DFT results

* 2H-MoS2 [P63/mmc], F on S's site next to interstitial H, 2H polytype, at the measured lattice, charge -1, Cs symmetry, local vibrational mode: the highest of 4: GGA-PBEsol vibrational frequency in the harmonic approximation 1179 1/cm
* the gas-phase ligand exchange SiH(CH2CH3)2(CH3) + Zn(C2H5)2 → SiH(CH2CH3)3 + Zn(C2H5)(CH3): ωB97X-D3(BJ) Si–C interatomic distance for the bond that reacts in the first reactant 1.87 Å, MBO(Si–C) for the reacting bond in the first reactant 1.13, Hirshfeld charge of Si in the first reactant 0.35 e, length of the reacting Zn–C bond in the second reactant 1.96 Å, Mayer bond order of the reacting Zn-C bond in the second reactant 0.97, net atomic charge of Zn in the second reactant from Hirshfeld analysis 0.48 e
* adsorbed WCl5 on bare Ta(110), coverage 0.81 per nm², reacted: split into WCl (on Ta) and 4 × Cl (on Ta), 4 W-Cl bonds opened: rev-vdW-DF2 (remark: the same calculation in r2SCAN+rVV10 missed its lab check; other products may be lower) energy of reactive adsorption from the gas phase, negative for exothermic adsorption -9.11 eV
* aqueous cleavage of the Si-H bond of Si(OH)-H on an edge of a ten-atom cage cut from silicon and capped with H, as on a (100) face (a cluster model of silicon) by water (helped by NH3), 3 further explicit waters, etchant at 1 mol/L, an alternative to the lowest path found, associative path: ωB97M-V/SMD//B3LYP-D4 (remark: this method missed its lab check) ΔG‡ at 25 °C (maximum rise in G from the reactants or any prior minimum) 76.3 kJ/mol